{"compound": "4H-SiC", "system": "rhodium interstitial, 4H polytype, charge 0, spin 1/2, about C1 symmetry, nucleus: C with 3 Si at 1.77 to 1.97 Å and 1 Rh at 1.96 Å, with the most spin", "method": "r2SCAN on HSE06 geometries", "remark": "in a test radical the isotropic part was over 25% off the all-electron value", "¹³C Fermi contact term a [MHz]": 90.0, "b(¹³C) (where A∥ = a + 2b) [MHz]": 40.8}
{"compound": "C", "space_group": "Fd-3m", "system": "Cd on C's site, charge +1, spin 3/2, about Td symmetry, nucleus: C with 4 C at 1.54 to 1.56 Å, 2.55 Å from the atom with the most spin, mean of 12 alike", "method": "DD-PBE0 on HSE06 geometries", "¹³C Fermi contact term a [MHz]": 2.75, "b(¹³C) (where A∥ = a + 2b) [MHz]": -0.38, "atomic spin population (Voronoi partitioning) [electrons]": 0.014}